Calculated properties

1. MnPt4Ni5 in P4/m: DFT-PBEsol polycrystalline transverse sound velocity 2.535 km/s, Debye temperature ΘD from the average sound velocity 363.2 K
2. Cu3AsS4 in P-43m, Al incorporated on the As sublattice, substituted fraction x = 1/4: r²SCAN+SOC density of states N(E) averaged over approximately EF ± 0.4 eV 0.424 states/eV per atom